HSE predicts that a defect pair of an interstitial H atom and Hf incorporated on the Al sublattice (H_i–Hf_Al) in θ-Al2O3 in C2/m (charge +1, spin 1/2, on the Al site with 6 O at a mean 1.93 Å, about Cs symmetry, nucleus: Al with 6 O at 1.82 to 2.02 Å, 4.09 Å from the atom with the most spin, mean of 2 alike) (remark: this charge is never the stable one; the isotropic part lacks core polarization) has a ²⁷Al principal hyperfine constant A_ii (smallest in magnitude) of 42.0 MHz, an intermediate-magnitude principal value of the ²⁷Al hyperfine tensor of 42.1 MHz and a largest-magnitude principal component of A(²⁷Al) of 47.6 MHz.
HSE06 ΔSCF on r2SCAN geometries gives a defect pair of Zn incorporated on the In sublattice and Si incorporated on the In sublattice (ZnIn–SiIn) in bixbyite In2O3 in Ia-3 (charge 0, on the In site with 6 O at 2.13 to 2.23 Å, atom: O with 1 Si at 1.65 Å and 2 In at 2.33 Å, 1.7 Å from the defect) (remark: such values missed their lab check) a binding-energy shift of the O 1s photoemission peak from its position in the defect-free material of 0.13 eV.